Calculated properties

* Ga4TeSe3 [P3m1], at 3 GPa: PBE+D3(BJ) direction-averaged hole mass mh (harmonic mean) 0.147 m_0
* ordered Si0.5Sn0.5O2 [Cmmm]: DFT (PBE) average volume per atom 10.2 Å3/atom
* Hf2ZrTiO8 [P-42m]: DFT (PBEsol) a 5.024 Å, unit cell dimension c 5.037 Å, density ρ 8.151 g/cm^3, nearest-neighbor distance averaged over all atoms 1.989 Å
* AgW [Cmmm]: CHGNet 0.3.0 (machine-learned potential) average volume per atom 16.9 Å3/atom
* TaAlLi4O6 [Amm2], (100) in-plane biaxial strain of -1.5%: DFT (PBEsol) average electron effective mass 1.32 m_0
* ordered Sn0.5Ge0.5Se, ultrathin sheet: CHGNet 0.3.0 (machine-learned potential) (remark: without LO-TO splitting) highest Γ-point phonon frequency 168 1/cm
* In2Zr3Sr3C2 [P-4m2]: DFT (PBEsol) theoretical E_gap 0.00 eV
* Al3Ga2InSb6 [Cm]: DFT (PBEsol) theoretical direct gap Eg,dir 0.351 eV
* HfMoCN [P3m1], -3.6% biaxial strain in the (0001) plane, other dimensions held: SCAN near-Fermi-level density of states (DOS, window half-width ≈ 0.2 eV) 0.733 states/eV per atom, average Fermi velocity 3.130 10⁵ m/s
* CoIrSi4 [P4/mmm]: WC near-Fermi-level density of states (DOS, window half-width ≈ 0.2 eV) 0.336 states/eV per atom
* SnPb3S2Se2 [Pmmm], uniaxial strain ε = -3% along [100]: DFT (PBE) a 4.175 Å, b-axis length 6.078 Å, unit cell dimension c 8.761 Å, density ρ 7.189 g/cm^3, nearest-neighbor distance averaged over all atoms 3.010 Å, min. Pb–1NN distance 3.018 Å
* thiospinel Cr2ZnS4, (001) in-plane biaxial strain of -1.6%: DFT (PBE) density ρ 3.981 g/cm^3, nearest-neighbor distance averaged over all atoms 2.353 Å, min. Cr–1NN distance 2.390 Å, largest Cr–ligand distance in the first coordination shell 2.411 Å, strain along the (001) plane normal 1.592 % [experiment: unstrained Cr2ZnS4 (kalininite, Fd-3m): density 4.04 g/cm³]